formula, space group, functional, result, expt.
InMnTl2O6, P1, DFT (r2SCAN), distance between the nearest manganese and oxygen atoms 1.91 Å; distance between the nearest indium and oxygen atoms 2.11 Å; distance between the nearest thallium and oxygen atoms 2.15 Å, -
Al2Pd3Y, P6_3/mmc, DFT (r2SCAN), principal component of the electric field gradient at the yttrium site -3.44 ×10²¹ V/m²; ηQ(Y) 0.00; principal component of the electric field gradient at the aluminum site 1.43 ×10²¹ V/m²; ηQ(Al) 0.00; abs(CQ) for Al 5.06 MHz; frequency of the uppermost Al NQR line 1.52 MHz, -
GaScLi2Cl6, R3, r²SCAN + spin-orbit coupling, spin-orbit-induced spin splitting in the valence band 1 meV; conduction-band spin splitting Δc 10 meV, -
CeNaP2Se6, P2_1/c, r²SCAN+rVV10 shifted to the HSE06 gap, "direct absorption onset at α = 1 μm⁻¹ 2.95 eV; calculated optical absorption onset relative to Eg 0.04 eV; direct absorption onset at α = 10 μm⁻¹ 4.40 eV; linear absorption coefficient (direct transitions, 589 nm) 0.00 per μm; maximum theoretical PV efficiency for a 0.5-micrometer-thick absorber (direct absorption only) 1.7 %", -
ordered Sr0.5Ca0.5Bi2, Pm, r²SCAN+rVV10, wavelength of the dip in reflectivity 490 nm; R at the reflectance dip 49 %, -
CaCo2In9, P6/mmm, DFT (r2SCAN), principal component of the electric field gradient at the calcium site -0.56 ×10²¹ V/m²; ηQ(Ca) 0.00; abs(CQ) for Ca 0.552 MHz; frequency of the uppermost Ca NQR line 0.118 MHz; principal component of the electric field gradient at the cobalt site -1.08 ×10²¹ V/m²; ηQ(Co) 0.00, -
SrY2Se4, Cmcm, r²SCAN+rVV10, formation energy from the elements -2.27 eV atom⁻¹, -
La7AgMn8O24, Pm-3m, r²SCAN+U, slope of ln(magnetic moment) vs. ln(volume) 0.33; bulk modulus −V(∂P/∂V) 189 GPa, -
SnNa2Se3, P2_1/c, r²SCAN+rVV10, E_above_hull 28 meV atom⁻¹; atomisation energy per atom 3.23 eV atom⁻¹; calculated density 4.07 g/cm3; formation energy per atom including spin-orbit coupling -0.919 eV atom⁻¹, "SnNa2Se3 (orthorhombic): density = 3.86 g/cm³ (single crystal, calculated from X-ray cell)"
Sc3AuN, Imma, DFT (r2SCAN), D(EF) 0.73 per eV per atom, -
Ga3FeSc3Ge2, P-62m, DFT (r2SCAN), bulk modulus K 99 GPa, -
PdCeSb, P6_3/mmc, DFT (r2SCAN), pressure coefficient of the band gap dE_g/dP -19.2 meV/GPa; calculated band-gap deformation potential dE_g/d ln V 1.49 eV; calculated volume deformation potential of the minimum direct band gap 1.52 eV; slope of ln(magnetic moment) vs. ln(volume) 0.17; bulk modulus −V(∂P/∂V) 77.6 GPa, -
beta-V2H, C2/m, DFT (r2SCAN), interband ε2 averaged over 800–2500 nm 29, -
GaIrCu2, P4/mmm, DFT (r2SCAN), bulk modulus K 201 GPa, -
C13H13NOS, P21, r²SCAN+rVV10, abs(CQ) for N 3.87 MHz; frequency of the uppermost N NQR line 2.93 MHz; principal component of the electric field gradient at the sulfur site -21.5 ×10²¹ V/m²; ηQ(S) 0.75; abs(CQ) for S 36.1 MHz; frequency of the uppermost S NQR line 19.6 MHz, -
CuYGe, P6_3/mmc, DFT (r2SCAN), formation energy from the elements -0.77 eV atom⁻¹, -